Calculated properties

pristine Cu(111) compared to a-Ta2O5 with a surface OH density of 4.7 per nm², initial uptake of HfCl4 after the inhibitor trimethoxy(propyl)silane (100 Pa; a layer with a one-molecule gap in each cell wherever it stays), precursor at 10 Pa by transition-state theory on r²SCAN+rVV10 (no better than guessing on published processes) (remark: this method missed its lab check on sticking probabilities; first steps on ideal surfaces, not a film's selectivity; one patch of a glass that a learned potential made; the limits are for a further step that takes 1 s or no time; the slab has a lower form; this approach missed its lab check on selectivity; uptake on Ta2O5 may be too high) -> lower bound on log10 of the ratio of uptake rates, Cu(111) to Ta2O5, at 150 °C -3.0, lower bound on log10 of the ratio of uptake rates, Cu(111) to Ta2O5, at 250 °C -5.5, upper end of the range of log10(rate on Cu(111) / rate on Ta2O5) for uptake at 150 °C 0.0, upper end of the range of log10(rate on Cu(111) / rate on Ta2O5) for uptake at 250 °C 0.0